otherwise H-passivated 4H-SiC(000-1) surface with bilayer-high steps, reaction CH3* + H* → CH2* + H2(g) (elimination from an adsorbed fragment; the group's H leaves with the other site's H, and its C atom bonds to that site) at an atom of a step's edge and the lower terrace's nearest (Si-CH3 and C-H), A = 2.62 nm² per surface cell / r²SCAN+rVV10 / length of the newly formed C-C bond in the product: 1.63 Å